Simulation summary

Crystal, System, Functional, Remark, Result
the reaction SiHCl3* → SiHCl2* + Cl* on Si-terminated CoSi2(111) precovered with 6.3 CH2CHCH2 per nm², 1.12 nm² cell, r2SCAN+rVV10//rev-vdW-DF2, "the same calculation in rev-vdW-DF2 missed its lab check on clean surfaces' barriers; the surface itself rearranges; the search may have missed a lower arrangement of the layer; the barrier may be too low, as DFT didn't follow the whole path", "transition-state energy relative to the adsorbed reactant 3.77 eV; Ea,app (from the gas-phase reactant) 3.34 eV"
CH3OH* → CH3O* + H* on Ir(111) precovered with 7.8 Cl/nm², 1.03 nm² cell, RPBE//rev-vdW-DF2, "the layer rearranges into a higher form than its reference, and a lower one may exist; the search may have missed a lower arrangement of the layer; the reactant is unbound in this method, so this means little", transition-state energy relative to the adsorbed reactant 1.50 eV
the reaction Si3H8* → SiH3SiH2* + SiH3* on Co/Si-terminated CoSi(100) precovered with 2.6 acac per nm², "1.56 nm² cell, acac: acetylacetonate", r2SCAN+rVV10//rev-vdW-DF2, the same calculation in rev-vdW-DF2 missed its lab check on clean surfaces' barriers; an adsorbate has partly split; it may split as it lands; the slab's lower magnetic state isn't used, transition-state energy relative to the adsorbed reactant 1.09 eV
surface reaction Pt(acac)2(ads) → Pt(CH3C(O)CHC(CH2)O)(acac)(ads) + H(ads) on Pt(111), acac: acetylacetonate, optB88-vdW//rev-vdW-DF2, the same calculation in rev-vdW-DF2 missed its lab check, "transition-state energy relative to the adsorbed reactant 0.86 eV; Ea,app (from the gas-phase reactant) -1.75 eV"
reaction NiO(iPr-dad)* → NiO* + iPr-dad* on Ni(111), "iPr-dad: 1,4-diisopropyl-1,4-diazabutadiene", optB88-vdW//rev-vdW-DF2, the same calculation in rev-vdW-DF2 missed its lab check, transition-state energy relative to the adsorbed reactant 1.22 eV
Mo(C6H6)(CO)3* → Mo(CO)3* + C6H6* on Mo(110) precovered with 11.4 H atoms/nm², 1.75 nm² cell, RPBE//rev-vdW-DF2, "the surface itself rearranges; only an estimate, as no saddle converged", "transition-state energy relative to the adsorbed reactant 4.17 eV; Ea,app (from the gas-phase reactant) 2.42 eV"
Rh(100): cyclo[CH(O)CH2CH2CHCHCH2CH2CH]* → cyclo[CCH(O)CH2CH2CHCHCH2CH2]* + H*, -, RPBE//rev-vdW-DF2, -, transition-state energy relative to the adsorbed reactant 0.12 eV
HfH(NH)Cl* dissociation into HfHCl* and NH* on the Hf/N-terminated HfN(100) surface, -, rev-vdW-DF2, this method missed its lab check, transition-state energy relative to the adsorbed reactant 2.38 eV